formula  space group  system  theory  closest antimony–tungsten distance, charge state 0 [Å]  magnitude of the Sb displacement from its lattice site for defect charge 0 [Å]
tungstenite (tungsten disulfide)  P63/mmc  Sb substitutional on S  DD-RSH-CAM  2.71  0.39